Simulation summary

Task: estimate the revTPSS result for MgAcReO6(11-20) surface [P312] (5.2 Å film).
Answer: ionisation energy 6.17 eV

Q: What does DFT-HSE06 give for VSnGe [P3212]?
A: The density of states within about 0.4 eV of the Fermi energy is 0.207 states/eV per atom, the spin polarisation near the Fermi level is -63.84 %, the Hill-averaged shear modulus GH is 74.88 GPa, the Hill-averaged Young's modulus is 185.6 GPa, the largest normal-mode wavenumber at the simulation cell's Brillouin-zone center is 252.2 1/cm and the maximum site-projected spin moment is 1.299 μ_B.

Task: estimate the rev-vdW-DF2 result for BaGa2Ge2(10-11) surface [P-3m1] (10.0 Å film) (remark: doubtful).
Answer: electron work function 3.55 eV

Q: What does SOGGA give for RbNa2H3 [Immm]?
A: The electron effective mass m* is 0.65 m_e.

Task: estimate the DFT (LDA) result for a S-for-Te substitution in Y10In3Te3 [P-62m] (1 in 6).
Answer: density of states within about 0.4 eV of the Fermi energy 0.814 states/eV per atom

Q: What does PET-OMat-S (machine-learned potential) give for Mg2Sc3Ni2 [Cmmm]?
A: The Hill-averaged shear modulus GH is 24.30 GPa, the Hill-averaged Young's modulus is 63.74 GPa, the Poisson's ratio νH in the Hill approximation is 0.312, the longitudinal sound velocity vl (polycrystalline) is 4.948 km/s, the polycrystalline transverse sound velocity is 2.588 km/s and the Debye temperature from elastic wave velocities is 319.3 K.

Q: What does DFT-PBEsol give for TiPdGe(11-20) surface [P63mc] (8.4 Å film)?
A: The electron work function is 4.47 eV.

Task: estimate the DFT-r2SCAN result for neutral interstitial P in InGa3Al2P6 [C2] (36-atom cell).
Answer: net μ_spin per cell 1 μ_B and maximum site-projected spin moment 0.192 μ_B

Q: What does PBEsol+DMFT give for CuGeF6 [P-1]?
A: The long-time d-shell moment in the paramagnet (maximum over sites) is 0.970 μ_B and the largest instantaneous d-shell magnetic moment is 0.987 μ_B.

Q: What does LDA+SOC give for TaW3S2Se6 [P-6m2]?
A: The density of states within about 0.4 eV of the Fermi energy is 0.183 states/eV per atom.

Task: estimate the SevenNet-l3i5+D3(BJ) (machine-learned potential) result for PtSnS4 [C2/m].
Answer: K0 46 GPa

Q: What does DFT-r2SCAN give for Bi substituting for Ge (next to 10 Mo) in Mo5Ge3 [C2/c] (1 in 12)?
A: The density of states within about 0.4 eV of the Fermi energy is 0.686 states/eV per atom.